Calculated properties

According to DFT (r2SCAN), Ag6SeS2 [C2/m, monoclinic] has a number of electrons in occupied 4d states per Ag atom of 9.8, an occupied Ag 4d band centre relative to the VBM of -4.18 eV, a number of electrons in occupied 4p states per Se atom of 4.9, an occupied Se 4p band centre relative to the VBM of -3.08 eV, a number of electrons in occupied 3p states per S atom of 4.9 and an occupied S 3p band centre relative to the VBM of -3.32 eV.